evGW@r2SCAN gives monoclinic H$_2$CdO$_2$ in Cm ((001) in-plane biaxial strain of +2%) a calculated minimum direct energy gap of 4.657 eV.